Calculated properties

Within MACE-MPA-0+D3(BJ) (machine-learned potential), MgCdHg<sub>2</sub>SeTe<sub>3</sub> [Cm] is found to have an aggregate shear-wave velocity V<sub>S</sub> of 1.381 km s⁻¹ and a Debye temperature from elastic constants of 144.1 K.
Al<sub>7</sub>P<sub>2</sub>As<sub>3</sub>Sb<sub>2</sub> [R3m] was studied in DFT (PBEsol), where its aggregate shear-wave velocity V<sub>S</sub> equals 3.212 km s⁻¹ and its Debye temperature from elastic constants equals 370.0 K.